SnS2 (space group R-3m), Ti substituting for Sn (site 1 of 2), 1 in 12 by DFT (r2SCAN) (remark: doubtful: it includes the strain energy of another functional's geometry) => ΔE_sub -2.4 eV
Ca4O3F2 (space group C2/m), oxygen-site chlorine (ClO) (6-fold site), 1 in 9 by MACE-MPA-0 (machine-learned potential) => ΔE_sub 2.3 eV
Hf2ZrTi3In2 (space group Fmmm) by vdW-DF-cx (remark: doubtful: it includes the strain energy of another functional's geometry) => E_f -0.1 eV per atom
SnPb4S2Se3 (space group Cm), (010) surface plane, 6.4 Å film by hybrid DFT (HSE06) => calculated lowest direct band-gap energy E_dir 1.156 eV
β-tantalum heminitride, (10-11) surface plane, 6.7 Å film by vdW-DF-cx (remark: doubtful: it includes the strain energy of another functional's geometry) => surface energy 3.5 J/m^2
TiSi2 (titanium disilicide) (space group P3212), silicon-site bismuth (BiSi), 1 in 18 by DFT-PBEsol => ΔE_sub 2.1 eV
ReMo2WSe8 (space group Pm), 2D sheet, 1 layer by HSE06+D3(BJ) => mean density of states in a window of roughly ±0.2 eV centred on EF 0.111 states/eV per atom
MgCd2STe2 (space group Cm), (010) surface, 8.8 Å film by PBEsol+D3(BJ) (remark: doubtful: it includes the strain energy of another functional's geometry) => surface energy 0.6 J/m^2
AuPd4Ca5 (space group P4/mmm), (110) surface plane, 9.9 Å film by DFT-PBEsol => calculated bandgap energy 0.0 eV
NiTeS2 (space group R-3m), (11-20) surface plane, 5.1 Å film by MACE-MPA-0 (machine-learned potential) => surface energy 0.4 J/m^2
PdYMg2 (space group Cmcm) by DFT-PBEsol => E_f -0.5 eV per atom
In3Au12Cr (space group P4/mmm), neutral gold vacancy (VAu) (site 4 of 5), 32-atom cell by DFT (r2SCAN) => mean density of states in a window of roughly ±0.4 eV centred on EF 0.351 states/eV per atom, spin polarization near the Fermi level 2.26 %, net spin magnetic moment per cell 8.999 μ_B, max. atomic spin moment ms 4.032 μ_B
ZnAg2La3, (110)-oriented slab, about 11 Å thick ({110} on the underlying cubic axes), with Y for the outermost La by DFT-PBEsol => E_vac − EF 3.4 eV
KTlTeSe4 (space group Cm), neutral K vacancy, 28-atom cell, from the pure elements by hybrid DFT (HSE06) (remark: doubtful: it includes the strain energy of another functional's geometry) => defect formation enthalpy ΔHf 3.1 eV
Ni2PdFeMn2 (space group P4mm), (110) surface plane, 5.8 Å film by DFT (r2SCAN) => surface energy 1.9 J/m^2
PtRbCsC2 (space group P3m1) by MACE-MPA-0 (machine-learned potential) => elastic stiffness constant C44 3.07 GPa, Poisson's ratio (Hill) 0.332
CuGeO3 (space group P21/c), (010) surface, 6.8 Å film by hybrid DFT (HSE06) => electron affinity (EA) 4.8 eV
LaCoIn5 (space group P4/mmm), Y substituting for La, 1 in 4 by hybrid DFT (HSE06) => ΔE_sub 0.2 eV
Ir2YB2 (space group Fddd), (010) surface plane, 6.9 Å film by DFT (r2SCAN) => E_vac − EF 4.7 eV
Cr3K2O10 (space group P21/c), neutral oxygen vacancy (VO) (site 9 of 10), 60-atom cell by hybrid DFT (HSE06) => calculated widest DOS gap near the Fermi level EF 3.417 eV, calculated gap between the highest occupied and lowest unoccupied levels 3.417 eV
Cu2Ni5Ti (space group I4/mmm) by DFT-PBEsol (remark: without LO-TO splitting) => highest-frequency Γ mode without LO–TO splitting 288 1/cm
Ni4Pt2Co3 (space group C2/m), (110) surface plane, 9.7 Å film by DFT (r2SCAN) (remark: doubtful: it includes the strain energy of another functional's geometry) => surface energy 2.4 J/m^2
Sn2ZrBaO7 (space group C2) by SG4 => effective mass of electrons 0.44 m_e
Al5Mn2 (space group R-3m), manganese-site vanadium, 1 in 8 by mTASK => mean density of states in a window of roughly ±0.4 eV centred on EF 0.514 states/eV per atom, spin polarization near the Fermi level -45.63 %, max. atomic spin moment ms 3.128 μ_B